Simulation summary

crystal & method & remark & harmonic free energy of adsorption at 10 Pa (200 °C) [eV] & harmonic free energy of adsorption at 10 Pa (300 °C) [eV] & harmonic free energy of adsorption at 10 Pa (400 °C) [eV] \\
\hline
Al(CH3CH(CH2)CH3)2I adsorbed on Al/Cu-terminated θ-CuAl2(101) & optB88-vdW//rev-vdW-DF2 & the same calculation in rev-vdW-DF2 missed its lab check on binding energies; some starts fell apart, so it may be short-lived & -0.16 & 0.12 & 0.41 \\
CH$_{2}$CCH$_{2}$ surface species on a NiAl(100) slab with aluminum termination & r²SCAN+rVV10//rev-vdW-DF2 & the same calculation in rev-vdW-DF2 missed its lab check on binding energies & -1.74 & -1.47 & -1.20 \\
AlH$_{2}$(CH$_{3}$) adsorbed on the Al/Cu-terminated (001) surface of η2-CuAl, indexed with b < c < a & r²SCAN+rVV10//rev-vdW-DF2 & the same calculation in rev-vdW-DF2 missed its lab check on binding energies & -1.13 & -0.87 & -0.61 \\
cyclo[C(CH3)CH2CH2CH2CH] adsorbed on Hf/N-terminated HfN(100) & r²SCAN+rVV10//rev-vdW-DF2 & the same calculation in rev-vdW-DF2 missed its lab check on binding energies & -0.22 & 0.07 & 0.35 \\